Compound	System	Functional	Remark	Result
clean copper (111) surface	reaction [CH3O3S]* + Ru(tmm)(CO)3 → [CH3O3S]Ru(tmm)(CO)2* + CO (Ru(tmm)(CO)3 = tricarbonyl(trimethylenemethane)ruthenium) at a full inhibitor layer of methanesulfonic acid (bound by MeSO3H → CH3SO3* + ½ H2; 5.4 per nm²), 1.48 nm² periodic slab, gas held at 10 Pa	transition-state theory on r2SCAN+rVV10	not checked against measurements; an unconfirmed saddle; the reference layer relaxed to a lower form; with estimated vibrations	log10 of the prefactor of the reaction from the adsorbed state in s⁻¹ (250 °C) 12.6; log10 of the rate constant of the reaction from the adsorbed state in s⁻¹ (250 °C) -5.8; log10 of the reaction probability per collision (250 °C) -19.6
4H-SiC(0001) slab with every top-layer silicon atom terminated by one hydrogen atom	reaction Si-H* + Hf(NEtMe)4 → Si-NEtMe* + HfH(NEtMe)3 (Hf(NEtMe)4 = tetrakis(ethylmethylamido)hafnium), 1.56 nm² periodic slab, gas held at 10 Pa	transition-state theory on r2SCAN+rVV10	this method missed its lab check on sticking probabilities; a lower path may exist; on the hexagonally stacked one of this polytype's two terraces; with estimated vibrations	log10 of the prefactor of the reaction from the adsorbed state in s⁻¹ (250 °C) 10.1; log10 of the rate constant of the reaction from the adsorbed state in s⁻¹ (250 °C) -15.7